DFT results

## free-standing (011) slab of polar orthorhombic (Pca21) HfO2 with 8 cation layers, polar axis c, with 1 × (OH⁻ added on the positive face and H⁺ added on the negative face) per 37 Å² cell
r2SCAN+rVV10 results
remark: not checked against measurements
tensile (+) or compressive (−) surface stress along the cell's 5.22 Å axis: -0.26 N/m
in-plane surface stress normal to the 5.22 Å lattice vector (positive = tensile): 4.03 N/m
absolute shear surface stress along the 5.22 Å lattice vector: 0.09 N/m